DFT-r2SCAN gives intermetallic Co3NiSn2 (space group P-3, #147) (remark: the magnetic order is undecided) a magnetic moment of 0.81 μB per atom.
r²SCAN+rVV10 predicts that copper manganese hafnium sulfide (Cu2MnHfS4) (space group Pc, #7) has a magnetic moment of 0.00 μB per atom.
DFT-r2SCAN gives silver gallium sulfide (AgGaS2) (space group P2/m, #10) a magnetic moment of 0.00 μB per atom.
DFT-r2SCAN gives platinum germanide (Pt4Ge5) (space group Pmn21, #31) a magnetic moment of 0.00 μB per atom.
DFT-r2SCAN gives zirconium molybdenum nitride (Zr2Mo6N3) (space group Pmma, #51) a magnetic moment of 0.00 μB per atom.
rev-vdW-DF2 predicts that Ga2Sb2S (space group P-6m2) has a magnetic moment of 0.00 μB per atom.
DFT-r2SCAN gives Zr2Ta2Mn3 (space group P6/mmm) a magnetic moment of 0.34 μB per atom.
DFT-r2SCAN gives lutetium copper oxide (Lu3CuO5) (space group Pm, #6) a magnetic moment of 0.00 μB per atom.
r²SCAN+rVV10 predicts that TlSe-type InGaTe2 (space group I4/mcm) has a magnetic moment of 0.00 μB per atom.
DFT-r2SCAN predicts that β-SrBr2 has a magnetic moment of 0.00 μB per atom.
DFT-r2SCAN gives SrSb2Te4 (space group C2/m, #12) a magnetic moment of 0.00 μB per atom.
r²SCAN+rVV10 predicts that GeTeSe (space group C2/c, #15) has a magnetic moment of 0.00 μB per atom.
DFT-r2SCAN gives bismuth oxide (Bi2O3) (space group P42/m, #84) a magnetic moment of 0.00 μB per atom.
r²SCAN+U predicts that NaBaWMoO6 (space group F-43m, #216) has a magnetic moment of 0.00 μB per atom.
DFT-r2SCAN gives intermetallic FePd3Al4 (space group R3, #146) a magnetic moment of 0.00 μB per atom.
r²SCAN+rVV10 predicts that Ti2CO2 (space group Pnnm, #58) has a magnetic moment of 0.00 μB per atom.